Calculated properties

We ran r2SCAN+rVV10 on TiVS4 [C2/m] and found that its lightness (L*) is 71, its CIELAB a* (+ red, − green) is -3, its CIE b* is 17 and its C*ab is 17.